Calculated properties

| crystal | system | functional | remark | harmonic vibrational frequency [cm-1] |
|---|---|---|---|---|
| α-cristobalite SiO2(101) with 4.9 single silanols per nm² | band of the C-C stretch of CH bonded to two C and Hf (the lower in wavenumber of 2 such; one mode per cell) at the reacting site after the step O-Hf(C5H5)(NMe2)(OH)* + H2O → O-Hf(C5H5)(OH)2* + HNMe2 (earlier: HfCp(NMe2)3 binds at O-H and loses NMe2 as HNMe2, then H2O replaces the grafted group's NMe2 with OH, releasing HNMe2), 1.6 nm² cell | PBEsol | such values missed their lab check in r2SCAN+rVV10; the product may have lower forms | 1133 |